Calculated properties

TASK on r2SCAN+rVV10 geometries predicts that Fe-doped 2H-WSe<sub>2</sub> (P63/mmc) with 4.17% of W sites substituted (6.7×10²⁰ cm⁻³) (bulk layered crystal, periodic array of neutral dopants, at the undoped r2SCAN+rVV10 lattice, site symmetry -6m2, no spin-orbit coupling) (remark: not checked against measurements; another form is close in energy, and other methods may prefer it; the valence band edge is ill-defined) has a mean energy of the second-lowest minority-spin Fe d level in the conduction band (above the valence band edge) of 2.19 eV, a bottom of the second-lowest minority-spin Fe d level in the conduction band (above the valence band edge) of 2.13 eV, a top of the second-lowest minority-spin Fe d level in the conduction band (above the valence band edge) of 2.23 eV, a filling of the second-lowest minority-spin Fe d level in the conduction band of 0.0 % and a share on Fe of the second-lowest minority-spin Fe d level in the conduction band of 56 %.